Computed values

According to r2SCAN+rVV10, Cu substituting for Pb in PbZrO3 (Imma) (1 in 8) (remark: doubtful: the cell isn't fully relaxed) has a substitution energy of 3.5 eV.

At the r2SCAN meta-GGA level, Li substituting for Zn in UNi4Zn (F-43m) (1 in 4) shows a substitution energy of 0.5 eV.

According to HSE06 hybrid DFT, Se substituting for S (site 2 of 4) in trigonal Mg3S4Te2Zn3 (P3m1) (1 out of 12) (remark: doubtful: it includes the strain energy of another functional's geometry) has a substitution energy of 0.0 eV.

At the HSE06 hybrid DFT level, Rh substituting for Pt in rhombohedral PtSe2 (R-3m) (1 out of 8) (remark: doubtful: it includes the strain energy of another functional's geometry) shows a substitution energy of -0.1 eV.

At the r2SCAN meta-GGA level, Al substituting for Ge in orthorhombic GeO4Ti (Cmmm) (1 out of 4) shows a substitution energy of -1.9 eV.

At the rev-vdW-DF2 level, Lu substituting for Nb in Nb3Ir (Pm-3n) (1 in 24) (remark: doubtful: it includes the strain energy of another functional's geometry) shows a substitution energy of 0.5 eV.

According to r2SCAN+rVV10, Zn substituting for Al (site 1 of 3) in TaRh4Al5 (P4/mmm) (1 in 20) has a substitution energy of 1.0 eV.

According to r2SCAN meta-GGA, Cd substituting for Mg in tetragonal MgMoRh2 (P4/mmm) (1 out of 8) has a substitution energy of 0.6 eV.

According to HSE06 hybrid DFT, Ge substituting for Si in hexagonal AlC2Nb4Si (P-6m2) (1 out of 4) has a substitution energy of 0.1 eV.

At the BEEF-vdW level, Se substituting for S in rhombohedral PS2Zr2 (R-3m) (1 out of 14) (remark: doubtful: it includes the strain energy of another functional's geometry) shows a substitution energy of 0.4 eV.

According to GGA-PBEsol, Sb substituting for Si (next to 3 Si, 5 Ta and 2 V) in monoclinic Si5Ta4V2 (C2/c) (1 out of 20) has a substitution energy of 2.3 eV.

According to MACE-MPA-0 (machine-learned potential), Ag substituting for Zn (next to 2 Ge and 1 Zn) in La2Zn3Ge (Pmm2) (1 in 12) has a substitution energy of 0.3 eV.

At the r2SCAN+SOC level, Hf substituting for Zr in tetragonal In5IrZr (P4/mmm) (1 out of 4) shows a substitution energy of 0.7 eV.

According to MACE-MPA-0 (machine-learned potential), Ni substituting for Au in CeAu4Zn2 (I4/mmm) (1 in 16) has a substitution energy of 0.4 eV.

According to r2SCAN+rVV10, Ag substituting for Pt (10-fold site) in monoclinic Pt2ScY (P21/m) (1 out of 16) has a substitution energy of 2.0 eV.

According to r2SCAN+SOC, In substituting for Al in monoclinic AlPd3Pt4 (C2/m) (1 out of 4) (remark: doubtful: it includes the strain energy of another functional's geometry) has a substitution energy of 1.2 eV.